crystal & symmetry & case & functional & remark & result & experiment \\
\hline
ZrRuO4 & P21212 & - & r2SCAN meta-GGA & - & largest site-resolved magnetic moment 1.09 μ_B; magnetisation μ_0M 0.00 T; energy by which FM order is favored over the best competing order -5 meV per magnetic atom & - \\
NbMo6S8 & R-3 & - & r2SCAN meta-GGA & - & largest site-resolved magnetic moment 1.19 μ_B; magnetisation μ_0M 0.05 T; modulus of the electron spin polarization P(E_F) 31 %; energy by which FM order is favored over the best competing order 25 meV per magnetic atom & - \\
Bi2VTe5 & Pm & - & r2SCAN+rVV10 & - & ρ 7.18 g cm⁻³; decomposition energy (negative if stable) 95 meV atom⁻¹; cohesion energy 3.10 eV/atom & - \\
MgInSi & I4/mmm & - & r2SCAN meta-GGA & - & ρ 4.44 g cm⁻³; decomposition energy (negative if stable) 194 meV atom⁻¹; cohesion energy 2.84 eV/atom; density of states at the Fermi level 0.36 per eV per atom & - \\
TmFePd6 & P4/mmm & - & r2SCAN meta-GGA & - & decomposition energy (negative if stable) 30 meV atom⁻¹; density of states at the Fermi level 0.48 per eV per atom & - \\
BiMo2O7 & P-1 & - & r2SCAN+rVV10 & - & V/N 14 Å^3/atom & - \\
millerite (NiS) & - & - & r2SCAN meta-GGA & - & heat of formation -0.5 eV/atom & formation enthalpy = -82 kJ/mol (millerite, 298.15 K) \\
orthorhombic Mn2B & Fddd & - & PBEsol+DMFT at 600 K with a fixed double counting & - & proportion of states on the magnetic ions at the poorer edge of the DMFT band gap, defined as 0 if the gap is absent or set by a broad band 0.00 % & - \\
KLi3Ti2F12 & R-3c & - & HSE06 hybrid DFT & - & theoretical lowest direct bandgap 7.17 eV & - \\
ScIn5O4 & P-3m1 & - & r2SCAN meta-GGA & - & ρ 6.39 g cm⁻³; decomposition energy (negative if stable) 50 meV atom⁻¹; cohesion energy 4.43 eV/atom; density of states at the Fermi level 0.16 per eV per atom & - \\
Li2PtCu(331) slab & Fm-3m & - & r2SCAN meta-GGA & - & E_surf 1.1 J/m² & - \\
Cu20Fe2O13 & C2 & - & HSE06 hybrid DFT & - & largest site-resolved magnetic moment 3.69 μ_B; magnetisation μ_0M 0.00 T; energy by which FM order is favored over the best competing order -214 meV per magnetic atom & - \\
CdTiN2 & Pna21 & - & r2SCAN meta-GGA & - & ρ 5.62 g cm⁻³; decomposition energy (negative if stable) 126 meV atom⁻¹; cohesion energy 4.71 eV/atom & - \\
ScNiAs & Pnma & - & r2SCAN with spin-orbit coupling & - & signed inversion gap at the r2SCAN level (positive if normal, negative if inverted) -1.13 eV & - \\
TaVSbTe6 & P-3 & - & r2SCAN+rVV10 & the magnetic order is undecided & largest site-resolved magnetic moment 1.98 μ_B; magnetisation μ_0M 0.00 T; modulus of the electron spin polarization P(E_F) 0.00 %; energy by which FM order is favored over the best competing order -3 meV per magnetic atom & - \\
HfTi2O6 & Pbcn & no spin & r2SCAN+rVV10 & - & theoretical lowest direct bandgap 3.61 eV & - \\